Relaxed structures from a DFT study of interstitial B at the C core of the basal 90° Shockley partial in SiC (P63mc)

They can include metastable forms and reference structures, such as a clean host or a free molecule. Learned potentials proposed many of the starting structures, and made any amorphous part.

The defect in the dipole's cell (BC448Si448, charge -1), relaxed in r2SCAN:
897
Lattice="19.5527 -20.1928 -1.5565 17.7566 20.1928 1.5522 0 0 12.3107" pbc="T T T"
Si 9.001 -2.278 -0.162
C 17.569 -17.966 -0.017
Si 19.361 -17.344 -0.014
C 19.449 -15.45 -0.014
Si 15.935 -14.795 -0.013
Si 21.239 -14.826 -0.015
C 15.968 -12.906 -0.012
C 21.281 -12.922 -0.015
Si 14.204 -12.274 -0.011
Si 19.511 -12.289 -0.013
Si 24.852 -12.316 -0.02
C 14.205 -10.403 -0.011
C 19.521 -10.397 -0.012
C 24.865 -10.402 -0.015
Si 12.43 -9.789 -0.011
Si 17.743 -9.767 -0.01
Si 23.085 -9.759 -0.013
Si 28.432 -9.767 -0.016
C 12.417 -7.919 -0.015
C 17.725 -7.875 -0.008
C 23.077 -7.847 -0.009
C 28.441 -7.835 -0.009
Si 8.884 -7.328 -0.022
Si 14.177 -7.285 -0.009
Si 19.493 -7.242 -0.008
Si 24.859 -7.201 -0.009
Si 30.233 -7.21 -0.017
C 8.89 -5.475 -0.04
C 14.143 -5.413 -0.007
C 19.443 -5.353 -0.007
C 24.831 -5.288 -0.003
C 30.258 -5.291 -0.021
Si 10.649 -4.866 -0.012
Si 5.402 -4.805 -0.023
Si 15.885 -4.751 -0.006
Si 21.206 -4.707 -0.008
Si 32.077 -4.692 -0.013
Si 26.619 -4.62 0.031
C 10.665 -3.039 -0.01
C 5.465 -2.93 -0.031
C 15.797 -2.863 -0.001
C 21.095 -2.812 -0.011
C 32.156 -2.786 -0.018
Si 14.014 -2.26 0
Si 3.758 -2.233 -0.01
Si 19.276 -2.199 -0.005
Si 24.644 -2.116 0.012
Si 30.37 -2.109 -0.03
C 13.84 -0.374 0.012
C 3.919 -0.337 -0.004
C 19.069 -0.313 -0.002
C 35.99 -0.305 -0.011
Si 12.049 0.208 0.029
Si 5.737 0.254 0.018
C 26.564 -2.685 0.091
Si 27.167 0.539 0.37
Si 9.472 0.16 1.066
C 8.083 -2.934 1.421
Si 25.079 0.537 1.404
C 8.969 2.089 1.417
C 20.218 -17.981 1.529
Si 22.03 -17.365 1.531
C 22.113 -15.467 1.525
C 16.801 -15.433 1.525
Si 23.917 -14.856 1.519
Si 18.58 -14.809 1.524
C 13.324 -12.882 1.528
C 18.621 -12.913 1.525
C 23.95 -12.941 1.52
Si 16.855 -12.282 1.526
Si 22.177 -12.298 1.524
C 11.548 -10.408 1.529
C 16.86 -10.399 1.527
C 22.191 -10.396 1.526
C 27.539 -10.413 1.523
Si 9.773 -9.798 1.528
Si 15.085 -9.777 1.529
Si 20.409 -9.763 1.528
Si 25.761 -9.759 1.524
C 9.767 -7.934 1.518
C 15.067 -7.896 1.53
C 20.394 -7.864 1.53
C 25.762 -7.835 1.529
Si 11.535 -7.322 1.528
Si 16.828 -7.258 1.531
Si 22.169 -7.227 1.53
Si 27.548 -7.191 1.534
C 11.521 -5.468 1.529
C 6.264 -5.428 1.52
C 16.781 -5.374 1.534
C 22.123 -5.332 1.532
C 27.556 -5.27 1.546
Si 8.04 -4.815 1.48
Si 13.255 -4.792 1.531
Si 18.533 -4.727 1.533
Si 23.895 -4.677 1.534
Si 29.382 -4.658 1.532
C 2.877 -2.865 1.539
C 13.199 -2.911 1.537
C 18.424 -2.835 1.535
C 23.78 -2.782 1.536
C 29.451 -2.761 1.532
Si 6.315 -2.353 1.518
Si 11.43 -2.323 1.522
Si 16.621 -2.219 1.543
Si 21.944 -2.175 1.533
Si 33.109 -2.175 1.525
C 11.23 -0.456 1.523
C 1.31 -0.318 1.545
C 21.7 -0.292 1.531
C 33.347 -0.282 1.498
Si 19.9 0.328 1.541
Si 35.147 0.335 1.52
Si 29.919 0.395 1.523
C 3.335 2.191 1.543
C 19.729 2.221 1.542
Si 10.743 2.737 1.518
Si 5.169 2.789 1.536
Si 16.153 2.816 1.546
Si 21.47 2.867 1.54
Si 31.852 2.894 1.542
C 5.241 4.694 1.533
C 10.688 4.652 1.529
C 16.068 4.709 1.542
C 21.397 4.752 1.546
C 31.917 4.78 1.542
Si 7.054 5.293 1.512
Si 12.466 5.306 1.538
Si 17.837 5.354 1.543
Si 28.423 5.461 1.548
C 7.075 7.222 1.529
C 12.443 7.221 1.54
C 17.798 7.25 1.544
C 23.119 7.287 1.549
C 28.424 7.325 1.544
Si 10.652 7.844 1.538
Si 16.011 7.866 1.543
Si 21.342 7.892 1.546
C 10.657 9.767 1.541
C 16.006 9.763 1.544
C 21.33 9.771 1.545
C 26.643 9.783 1.543
Si 14.228 10.398 1.544
Si 19.558 10.399 1.544
Si 24.869 10.395 1.544
C 14.249 12.306 1.546
C 19.571 12.288 1.545
C 24.869 12.264 1.54
Si 16.038 12.928 1.546
Si 21.347 12.904 1.543
C 16.091 14.822 1.547
C 21.383 14.783 1.542
Si 17.887 15.45 1.547
Si 16.245 17.993 1.548
Si 27.659 -2.094 1.607
C 6.325 -0.493 1.581
C 16.408 -0.334 1.559
Si 3.113 0.299 1.554
Si 14.579 0.275 1.583
C 14.384 2.171 1.55
C 30.077 2.289 1.557
C 24.909 2.389 1.551
Si 26.66 2.994 1.602
C 26.663 4.85 1.574
Si 23.147 5.408 1.552
Si 26.65 7.923 1.55
C 17.992 17.346 1.55
B 7.815 -0.434 1.681
C 28.151 -0.239 1.737
C 8.778 -0.518 2.872
C 8.888 -5.462 3.032
Si 8.91 -2.325 3.003
Si 24.686 -2.12 3.044
C 24.414 -0.236 3
C 30.811 -0.25 3.014
Si 22.558 0.361 3.049
Si 32.554 0.36 3.05
Si 7.951 2.684 2.984
C 7.952 4.625 3.031
C 17.564 -17.965 3.062
Si 19.357 -17.341 3.065
C 19.445 -15.448 3.063
Si 15.945 -14.781 3.065
Si 21.236 -14.823 3.062
C 15.974 -12.897 3.066
C 21.279 -12.92 3.062
Si 14.207 -12.276 3.068
Si 19.509 -12.289 3.064
Si 24.854 -12.316 3.057
C 14.207 -10.405 3.069
C 19.52 -10.397 3.066
C 24.867 -10.402 3.063
Si 12.432 -9.793 3.067
Si 17.742 -9.768 3.068
Si 23.085 -9.759 3.065
Si 28.432 -9.765 3.064
C 12.422 -7.927 3.064
C 17.723 -7.876 3.07
C 23.078 -7.847 3.068
C 28.441 -7.834 3.073
Si 8.886 -7.322 3.051
Si 14.177 -7.284 3.068
Si 19.491 -7.243 3.069
Si 24.86 -7.202 3.068
Si 30.233 -7.21 3.075
C 14.142 -5.411 3.07
C 19.441 -5.354 3.072
C 24.834 -5.291 3.069
C 30.26 -5.292 3.083
Si 5.411 -4.803 3.073
Si 10.645 -4.841 3.06
Si 15.88 -4.747 3.073
Si 21.204 -4.709 3.07
Si 32.084 -4.7 3.073
Si 26.622 -4.623 3.075
C 10.64 -2.98 3.069
C 5.487 -2.929 3.087
C 15.782 -2.856 3.08
C 21.088 -2.817 3.071
C 32.176 -2.804 3.077
C 26.572 -2.689 3.078
Si 13.987 -2.25 3.087
Si 3.77 -2.237 3.086
Si 19.271 -2.2 3.075
Si 30.408 -2.113 3.069
C 13.698 -0.373 3.135
C 3.912 -0.342 3.12
C 19.056 -0.315 3.073
C 35.981 -0.303 3.072
Si 5.712 0.239 3.141
Si 0.482 0.32 3.09
Si 17.254 0.309 3.086
C 6.056 2.125 3.061
C 11.649 2.103 3.089
C 17.074 2.203 3.082
C 22.356 2.248 3.081
C 32.702 2.255 3.074
C 27.523 2.379 3.148
Si 13.443 2.764 3.089
Si 18.826 2.843 3.079
Si 24.07 2.933 3.101
Si 34.478 2.87 3.073
Si 29.272 3.001 3.092
C 13.374 4.671 3.08
C 18.742 4.731 3.081
C 24.03 4.804 3.101
C 29.297 4.853 3.083
Si 9.757 5.264 3.065
Si 15.153 5.327 3.082
Si 20.5 5.376 3.083
Si 25.781 5.45 3.108
Si 31.067 5.438 3.081
C 9.756 7.201 3.075
C 15.121 7.234 3.082
C 20.464 7.265 3.084
C 25.769 7.316 3.093
Si 7.977 7.855 3.07
Si 13.331 7.854 3.081
Si 18.682 7.879 3.082
Si 23.994 7.911 3.087
Si 29.309 7.923 3.084
C 13.331 9.764 3.083
C 18.672 9.766 3.083
C 23.985 9.778 3.082
Si 11.551 10.413 3.081
Si 16.898 10.398 3.083
Si 22.214 10.401 3.083
C 11.567 12.34 3.084
C 16.917 12.297 3.084
C 22.222 12.282 3.082
Si 13.364 12.948 3.083
Si 18.699 12.92 3.084
Si 23.997 12.891 3.078
C 13.407 14.849 3.084
C 18.749 14.809 3.086
Si 20.536 15.433 3.085
Si 15.217 15.465 3.086
C 15.319 17.364 3.086
Si 18.898 17.98 3.092
Si 11.771 0.195 3.168
Si 27.871 0.566 3.442
Si 8.399 0.203 4.442
C 8.08 -3.001 4.541
Si 29.963 0.541 4.471
C 8.794 2.086 4.547
C 20.216 -17.977 4.602
Si 22.026 -17.357 4.605
C 22.111 -15.461 4.6
C 16.798 -15.434 4.603
Si 23.915 -14.851 4.593
Si 18.578 -14.809 4.603
C 13.321 -12.889 4.607
C 18.62 -12.913 4.604
C 23.95 -12.938 4.595
Si 16.855 -12.281 4.606
Si 22.176 -12.296 4.6
C 11.55 -10.408 4.607
C 16.86 -10.399 4.607
C 22.191 -10.395 4.603
C 27.538 -10.412 4.599
Si 9.773 -9.801 4.602
Si 15.085 -9.775 4.607
Si 20.409 -9.762 4.605
Si 25.76 -9.757 4.602
C 9.767 -7.939 4.59
C 15.066 -7.893 4.608
C 20.395 -7.861 4.607
C 25.761 -7.832 4.607
Si 11.534 -7.325 4.598
Si 16.827 -7.257 4.609
Si 22.172 -7.224 4.607
Si 27.544 -7.182 4.613
C 6.264 -5.453 4.603
C 11.52 -5.47 4.597
C 16.779 -5.373 4.611
C 22.13 -5.327 4.608
C 27.534 -5.246 4.625
Si 8.033 -4.854 4.576
Si 13.257 -4.799 4.611
Si 18.531 -4.727 4.611
Si 23.906 -4.67 4.606
Si 29.337 -4.608 4.608
C 2.878 -2.864 4.623
C 13.2 -2.921 4.624
C 18.421 -2.835 4.613
C 23.814 -2.767 4.598
C 29.333 -2.633 4.604
Si 11.429 -2.373 4.644
Si 6.396 -2.283 4.612
Si 16.619 -2.218 4.617
Si 21.956 -2.173 4.602
Si 33.12 -2.176 4.607
C 1.327 -0.316 4.641
C 16.414 -0.333 4.622
C 21.701 -0.292 4.579
C 33.347 -0.283 4.605
Si 14.594 0.279 4.633
Si 19.9 0.328 4.6
Si 35.145 0.336 4.614
Si 25.12 0.388 4.6
C 3.353 2.192 4.632
C 14.399 2.175 4.622
C 19.724 2.221 4.616
C 24.957 2.287 4.633
C 30.135 2.391 4.62
Si 10.677 2.671 4.608
Si 5.198 2.778 4.623
Si 16.16 2.82 4.619
Si 21.464 2.867 4.617
Si 31.885 2.937 4.615
C 10.655 4.614 4.613
C 5.25 4.686 4.614
C 16.073 4.711 4.619
C 21.395 4.754 4.621
C 26.661 4.837 4.65
C 31.936 4.809 4.617
Si 7.063 5.284 4.589
Si 12.45 5.287 4.616
Si 17.839 5.355 4.62
Si 23.14 5.421 4.628
Si 28.424 5.451 4.631
C 7.078 7.217 4.605
C 12.435 7.211 4.618
C 17.8 7.251 4.621
C 23.115 7.295 4.625
C 28.425 7.318 4.625
Si 10.651 7.847 4.614
Si 16.012 7.867 4.62
Si 21.34 7.896 4.622
Si 26.651 7.921 4.628
C 10.657 9.769 4.618
C 16.006 9.764 4.621
C 21.329 9.773 4.621
C 26.644 9.78 4.619
Si 14.228 10.401 4.62
Si 19.557 10.4 4.621
Si 24.87 10.396 4.619
C 14.249 12.309 4.622
C 19.572 12.29 4.622
C 24.87 12.266 4.615
Si 16.038 12.929 4.623
Si 21.348 12.906 4.621
C 16.091 14.823 4.624
C 21.388 14.786 4.623
Si 17.887 15.451 4.625
C 17.992 17.348 4.631
Si 16.243 17.993 4.627
Si 27.38 -2.065 4.673
C 6.586 -0.389 4.677
Si 3.143 0.301 4.668
Si 26.666 2.976 4.675
C 26.894 -0.233 4.799
C 11.027 -0.548 4.866
C 9.49 -0.553 5.672
Si 8.983 -2.381 6.028
C 17.565 -17.964 6.136
Si 19.357 -17.339 6.139
C 19.446 -15.446 6.14
Si 15.935 -14.795 6.142
Si 21.236 -14.821 6.138
C 15.968 -12.905 6.143
C 21.28 -12.918 6.139
Si 14.204 -12.275 6.144
Si 19.51 -12.288 6.142
Si 24.85 -12.31 6.134
C 14.205 -10.403 6.145
C 19.52 -10.396 6.143
C 24.864 -10.398 6.14
Si 12.43 -9.79 6.146
Si 17.743 -9.766 6.145
Si 23.084 -9.757 6.142
Si 28.432 -9.765 6.14
C 12.416 -7.921 6.145
C 17.724 -7.875 6.146
C 23.077 -7.846 6.146
C 28.441 -7.834 6.146
Si 8.886 -7.348 6.13
Si 14.175 -7.284 6.148
Si 19.493 -7.242 6.146
Si 24.859 -7.2 6.146
Si 30.233 -7.209 6.138
C 8.895 -5.504 6.111
C 19.443 -5.352 6.148
C 30.257 -5.291 6.134
Si 10.652 -4.889 6.149
Si 5.412 -4.803 6.138
Si 21.206 -4.707 6.146
Si 32.077 -4.692 6.142
C 5.492 -2.919 6.137
C 21.095 -2.812 6.144
C 32.155 -2.786 6.136
Si 19.275 -2.198 6.148
Si 30.369 -2.109 6.125
C 19.068 -0.313 6.149
C 24.237 -0.261 6.103
C 35.991 -0.304 6.147
C 30.631 -0.217 6.077
Si 22.494 0.352 6.128
Si 32.484 0.371 6.121
C 11.694 2.117 6.148
Si 7.953 2.726 6.112
C 7.953 4.649 6.136
Si 9.758 5.277 6.147
Si 7.976 7.858 6.147
C 14.139 -5.409 6.153
C 24.831 -5.288 6.152
Si 15.882 -4.749 6.152
Si 26.619 -4.62 6.186
C 10.665 -3.063 6.167
C 15.789 -2.86 6.159
C 26.564 -2.685 6.246
Si 14.002 -2.255 6.165
Si 3.787 -2.234 6.162
Si 24.645 -2.116 6.167
C 13.801 -0.369 6.184
C 4.03 -0.342 6.217
Si 11.999 0.22 6.234
Si 0.477 0.323 6.164
Si 17.253 0.31 6.16
C 6.09 2.143 6.183
C 17.073 2.203 6.16
C 22.347 2.248 6.151
C 32.689 2.256 6.152
C 27.512 2.356 6.227
Si 13.467 2.788 6.154
Si 18.827 2.841 6.157
Si 24.065 2.937 6.154
Si 29.264 2.949 6.175
Si 34.472 2.868 6.154
C 13.384 4.685 6.156
C 18.743 4.73 6.159
C 24.028 4.806 6.159
C 29.29 4.821 6.169
Si 15.16 5.335 6.157
Si 20.501 5.375 6.161
Si 25.781 5.447 6.182
Si 31.06 5.426 6.159
C 9.758 7.208 6.153
C 15.124 7.238 6.158
C 20.464 7.265 6.161
C 25.769 7.314 6.169
Si 13.333 7.855 6.155
Si 18.683 7.879 6.16
Si 23.994 7.91 6.164
Si 29.309 7.923 6.161
C 13.333 9.762 6.158
C 18.672 9.767 6.16
C 23.985 9.776 6.159
Si 11.554 10.41 6.158
Si 16.897 10.398 6.16
Si 22.213 10.397 6.16
C 11.572 12.329 6.162
C 16.917 12.297 6.161
C 22.219 12.276 6.159
Si 13.367 12.945 6.163
Si 18.699 12.92 6.161
Si 23.995 12.877 6.157
C 13.413 14.845 6.166
C 18.749 14.809 6.163
Si 20.536 15.434 6.165
Si 15.22 15.464 6.164
C 15.325 17.362 6.167
Si 18.901 17.981 6.174
Si 5.915 0.244 6.264
Si 27.167 0.539 6.526
Si 9.441 0.205 7.423
Si 8.033 -4.872 7.632
C 8.073 -3.029 7.555
Si 25.079 0.537 7.559
C 8.974 2.102 7.592
C 20.212 -17.977 7.678
Si 22.022 -17.356 7.678
C 22.109 -15.46 7.677
C 16.801 -15.432 7.68
Si 18.579 -14.808 7.679
Si 23.912 -14.848 7.671
C 13.324 -12.882 7.684
C 18.621 -12.912 7.68
C 23.949 -12.936 7.674
Si 16.855 -12.282 7.681
Si 22.176 -12.295 7.679
C 11.549 -10.41 7.686
C 16.86 -10.399 7.683
C 22.19 -10.394 7.681
C 27.539 -10.41 7.678
Si 9.773 -9.802 7.685
Si 15.085 -9.777 7.684
Si 20.409 -9.763 7.683
Si 25.76 -9.757 7.68
C 9.767 -7.939 7.677
C 15.068 -7.897 7.684
C 20.394 -7.863 7.685
C 25.762 -7.834 7.685
Si 11.534 -7.323 7.69
Si 16.828 -7.258 7.686
Si 22.169 -7.227 7.685
Si 27.548 -7.191 7.69
C 6.257 -5.452 7.676
C 11.517 -5.467 7.696
C 16.782 -5.374 7.688
C 22.123 -5.332 7.686
C 27.556 -5.27 7.702
Si 13.25 -4.788 7.692
Si 18.534 -4.727 7.687
Si 23.895 -4.677 7.689
Si 29.382 -4.658 7.687
C 2.88 -2.87 7.692
C 13.185 -2.9 7.705
C 18.428 -2.835 7.689
C 23.781 -2.782 7.69
C 29.45 -2.76 7.687
Si 6.375 -2.353 7.685
Si 11.411 -2.31 7.697
Si 16.627 -2.218 7.696
Si 21.945 -2.175 7.687
Si 33.107 -2.175 7.679
C 1.323 -0.316 7.699
C 16.418 -0.332 7.707
C 21.7 -0.292 7.684
C 33.342 -0.282 7.651
Si 3.135 0.304 7.712
Si 14.6 0.283 7.73
Si 19.902 0.329 7.693
Si 35.14 0.336 7.672
Si 29.919 0.394 7.679
C 3.338 2.197 7.699
C 14.393 2.177 7.703
C 19.729 2.221 7.696
C 30.077 2.289 7.713
C 24.909 2.389 7.707
Si 5.172 2.797 7.694
Si 10.76 2.755 7.679
Si 16.159 2.821 7.699
Si 21.47 2.867 7.695
Si 31.852 2.894 7.697
C 5.241 4.7 7.688
C 10.69 4.66 7.689
C 16.071 4.713 7.697
C 21.398 4.752 7.7
C 26.663 4.849 7.729
C 31.917 4.78 7.697
Si 7.052 5.309 7.667
Si 12.47 5.312 7.695
Si 17.839 5.356 7.698
Si 23.147 5.408 7.707
Si 28.424 5.461 7.704
C 7.073 7.232 7.683
C 12.444 7.225 7.696
C 17.799 7.252 7.699
C 23.119 7.287 7.704
C 28.425 7.325 7.7
Si 10.653 7.849 7.694
Si 16.013 7.868 7.698
Si 21.342 7.891 7.7
Si 26.651 7.921 7.706
C 10.657 9.77 7.697
C 16.006 9.764 7.699
C 21.33 9.769 7.699
C 26.645 9.781 7.698
Si 14.228 10.399 7.699
Si 19.558 10.399 7.699
Si 24.868 10.39 7.698
C 14.249 12.306 7.701
C 19.572 12.289 7.699
C 24.868 12.255 7.695
Si 16.038 12.928 7.701
Si 21.349 12.904 7.698
C 16.091 14.822 7.703
C 21.39 14.784 7.699
Si 17.887 15.449 7.703
C 17.992 17.345 7.708
Si 16.245 17.993 7.705
Si 27.659 -2.094 7.762
C 11.201 -0.421 7.773
Si 26.66 2.994 7.757
C 6.741 -0.517 7.894
C 28.15 -0.239 7.893
C 8.267 -0.519 8.641
Si 8.811 -2.341 9.094
Si 7.937 2.721 9.134
C 17.563 -17.965 9.217
Si 19.356 -17.342 9.218
C 19.445 -15.448 9.218
Si 15.946 -14.782 9.221
Si 21.236 -14.822 9.217
C 15.975 -12.898 9.222
C 21.279 -12.92 9.218
Si 14.207 -12.276 9.224
Si 19.509 -12.288 9.22
Si 24.853 -12.315 9.213
C 14.207 -10.405 9.224
C 19.52 -10.397 9.222
C 24.866 -10.401 9.218
Si 12.432 -9.793 9.224
Si 17.742 -9.768 9.223
Si 23.084 -9.758 9.22
Si 28.432 -9.765 9.22
C 12.422 -7.927 9.222
C 17.724 -7.877 9.224
C 23.078 -7.847 9.223
C 28.441 -7.834 9.229
Si 8.884 -7.329 9.213
Si 14.178 -7.286 9.222
Si 19.492 -7.243 9.224
Si 24.859 -7.202 9.223
Si 30.233 -7.21 9.231
C 8.88 -5.472 9.196
C 14.145 -5.413 9.223
C 19.442 -5.354 9.226
C 24.833 -5.291 9.224
C 30.259 -5.292 9.239
Si 5.41 -4.81 9.224
Si 10.622 -4.826 9.214
Si 15.884 -4.749 9.228
Si 21.205 -4.709 9.225
Si 32.083 -4.7 9.228
Si 26.622 -4.623 9.231
C 5.489 -2.935 9.23
C 10.58 -2.94 9.22
C 15.793 -2.858 9.232
C 21.09 -2.817 9.225
C 32.175 -2.804 9.232
C 26.572 -2.689 9.234
Si 3.777 -2.245 9.23
Si 14.005 -2.25 9.241
Si 19.275 -2.2 9.228
Si 24.685 -2.12 9.199
Si 30.407 -2.113 9.224
C 3.954 -0.347 9.25
C 19.062 -0.316 9.225
C 30.81 -0.25 9.169
C 35.972 -0.303 9.219
C 24.414 -0.236 9.156
Si 0.468 0.323 9.23
Si 17.265 0.31 9.236
Si 22.558 0.361 9.204
Si 32.552 0.36 9.205
C 6.056 2.135 9.215
C 11.68 2.118 9.242
C 17.078 2.204 9.236
C 22.356 2.248 9.236
C 32.702 2.255 9.23
Si 13.462 2.781 9.245
Si 18.829 2.844 9.233
Si 34.476 2.871 9.228
Si 29.272 3 9.248
C 7.948 4.647 9.183
C 13.382 4.682 9.236
C 18.744 4.732 9.236
C 29.297 4.852 9.238
Si 9.757 5.273 9.222
Si 15.159 5.334 9.238
Si 20.502 5.376 9.238
Si 31.067 5.437 9.237
C 9.756 7.206 9.231
C 15.123 7.238 9.237
C 20.464 7.265 9.239
C 25.77 7.315 9.249
Si 7.976 7.859 9.226
Si 13.332 7.856 9.238
Si 18.684 7.88 9.237
Si 23.994 7.909 9.243
Si 29.309 7.921 9.24
C 13.331 9.765 9.238
C 18.672 9.766 9.238
C 23.984 9.775 9.238
Si 11.551 10.414 9.237
Si 16.898 10.398 9.238
Si 22.212 10.395 9.238
C 11.566 12.34 9.24
C 16.917 12.297 9.239
C 22.217 12.274 9.237
Si 13.364 12.948 9.239
Si 18.699 12.919 9.239
Si 23.992 12.875 9.233
C 13.406 14.848 9.239
C 18.75 14.807 9.24
Si 20.537 15.43 9.239
Si 15.216 15.465 9.24
C 15.315 17.363 9.24
Si 18.902 17.979 9.245
C 13.763 -0.366 9.283
Si 5.762 0.24 9.284
Si 11.902 0.213 9.33
C 27.523 2.379 9.303
Si 24.07 2.933 9.257
C 24.03 4.804 9.257
Si 25.782 5.449 9.263
Si 27.871 0.566 9.598
Si 8.352 0.219 10.448
Si 29.963 0.541 10.627
Si 23.914 -14.852 10.749
C 11.515 -5.455 10.746
Si 8.026 -4.838 10.734
C 8.061 -2.977 10.691
C 21.701 -0.293 10.735
C 8.783 2.091 10.662
Si 7.058 5.289 10.746
C 20.216 -17.98 10.755
Si 22.025 -17.361 10.756
C 22.111 -15.464 10.754
C 16.799 -15.435 10.759
Si 18.579 -14.811 10.759
C 13.32 -12.888 10.763
C 18.621 -12.914 10.76
C 23.95 -12.939 10.751
Si 16.855 -12.282 10.761
Si 22.177 -12.297 10.756
C 11.548 -10.408 10.762
C 16.861 -10.399 10.763
C 22.191 -10.395 10.759
C 27.538 -10.414 10.756
Si 9.773 -9.798 10.761
Si 15.086 -9.776 10.762
Si 20.41 -9.762 10.761
Si 25.76 -9.758 10.758
C 9.766 -7.934 10.752
C 15.068 -7.895 10.762
C 20.396 -7.862 10.763
C 25.761 -7.833 10.763
Si 11.532 -7.316 10.753
Si 16.828 -7.258 10.763
Si 22.172 -7.225 10.763
Si 27.544 -7.182 10.768
C 6.261 -5.452 10.757
C 16.782 -5.375 10.765
C 22.13 -5.327 10.764
C 27.534 -5.246 10.781
Si 13.261 -4.802 10.762
Si 18.534 -4.728 10.766
Si 23.906 -4.67 10.762
Si 29.337 -4.608 10.764
C 2.869 -2.869 10.763
C 13.212 -2.931 10.766
C 18.428 -2.836 10.768
C 23.814 -2.767 10.754
C 29.333 -2.633 10.76
Si 11.448 -2.367 10.773
Si 6.372 -2.289 10.767
Si 16.63 -2.219 10.771
Si 21.956 -2.173 10.758
Si 33.119 -2.176 10.762
Si 27.379 -2.065 10.829
C 6.578 -0.397 10.832
C 1.304 -0.317 10.767
C 16.439 -0.333 10.775
C 33.347 -0.283 10.759
Si 3.104 0.304 10.776
Si 14.636 0.284 10.788
Si 19.9 0.328 10.757
Si 35.143 0.336 10.767
Si 25.119 0.388 10.755
C 3.339 2.195 10.77
C 14.41 2.178 10.778
C 19.724 2.221 10.772
C 24.957 2.287 10.788
C 30.135 2.391 10.776
Si 10.685 2.67 10.756
Si 5.181 2.791 10.768
Si 16.167 2.824 10.776
Si 21.463 2.867 10.773
Si 31.886 2.937 10.771
Si 26.666 2.976 10.831
C 10.654 4.613 10.766
C 5.244 4.694 10.763
C 16.076 4.714 10.775
C 21.395 4.753 10.777
C 26.661 4.836 10.805
C 31.936 4.809 10.773
Si 12.45 5.289 10.772
Si 17.842 5.357 10.776
Si 23.14 5.421 10.784
Si 28.424 5.45 10.787
C 7.076 7.22 10.761
C 12.435 7.212 10.773
C 17.801 7.252 10.776
C 23.115 7.295 10.782
C 28.424 7.318 10.78
Si 10.65 7.847 10.771
Si 16.014 7.869 10.776
Si 21.34 7.894 10.779
Si 26.651 7.92 10.785
C 10.656 9.769 10.774
C 16.007 9.764 10.776
C 21.328 9.771 10.777
C 26.644 9.78 10.777
Si 14.228 10.401 10.776
Si 19.557 10.399 10.777
Si 24.869 10.392 10.776
C 14.249 12.309 10.778
C 19.57 12.288 10.778
C 24.868 12.26 10.772
Si 16.038 12.928 10.778
Si 21.347 12.902 10.776
C 16.089 14.822 10.778
C 21.387 14.781 10.777
Si 17.885 15.45 10.778
C 17.987 17.346 10.779
Si 16.239 17.993 10.778
C 11.144 -0.536 10.902
C 26.893 -0.233 10.955
C 9.662 -0.518 11.503
C 30.633 -0.217 12.233
C 24.236 -0.261 12.259
Si 0.476 0.321 12.312
Si 17.255 0.309 12.323
Si 22.493 0.351 12.285
Si 32.486 0.37 12.278
C 6.053 2.139 12.316
C 11.696 2.108 12.295
C 17.074 2.202 12.319
C 22.347 2.247 12.307
C 32.69 2.256 12.309
Si 7.937 2.696 12.254
Si 13.466 2.785 12.307
Si 18.827 2.841 12.315
Si 24.065 2.937 12.31
Si 29.264 2.949 12.331
Si 34.474 2.867 12.31
C 7.946 4.634 12.283
C 13.384 4.683 12.31
C 18.743 4.73 12.315
C 24.028 4.806 12.315
C 29.29 4.821 12.324
Si 9.753 5.267 12.301
Si 15.159 5.334 12.312
Si 20.501 5.375 12.317
Si 25.781 5.447 12.337
Si 31.06 5.426 12.315
C 9.756 7.203 12.307
C 15.124 7.237 12.313
C 20.464 7.265 12.318
C 25.769 7.314 12.325
Si 7.976 7.855 12.303
Si 13.332 7.854 12.312
Si 18.683 7.879 12.316
Si 23.994 7.91 12.321
Si 29.308 7.924 12.317
C 13.333 9.762 12.313
C 18.672 9.766 12.316
C 23.985 9.776 12.316
Si 11.554 10.409 12.314
Si 16.897 10.398 12.316
Si 22.212 10.397 12.316
C 11.572 12.328 12.318
C 16.916 12.296 12.317
C 22.219 12.276 12.315
Si 13.366 12.945 12.319
Si 18.697 12.919 12.316
Si 23.995 12.878 12.311
C 13.413 14.845 12.321
C 18.746 14.807 12.317
Si 20.532 15.431 12.315
Si 15.22 15.464 12.319
C 15.324 17.362 12.321
Si 18.893 17.98 12.318
C 27.512 2.356 12.382
